{"compound": "hydroxylated m-HfO₂(-111) slab with 2.3 singly coordinated and 2.3 bridge-bonded OH groups per nm² of surface", "system": "surface Hf atom (bonded to 6 O, and to O of the adsorbate; 1.6 Å below the adsorbate-free surface's top heavy atom; one of 2 alike) beside intact adsorbed RuO4, coverage = 0.76/nm2", "method": "PBEsol ΔSCF on r2SCAN+rVV10 geometries", "remark": "its lab check passed, but had no case like this; less sure for a transition metal in a compound", "Hf 4f7/2 CLS relative to the substrate component [eV]": -0.03}